Simulation summary

the (111) Pd6In2B surface (Fm-3m, cubic) was studied in RPBE (remark: on (111), next to Pd), where its RPBE activation energy for CH4 dissociation from the gas phase equals 1.48 eV, its E_TS for CH4 dissociation in RPBE equals 1.48 eV and its RPBE energy of CH4 fragments coadsorbed on neighboring sites equals 1.01 eV.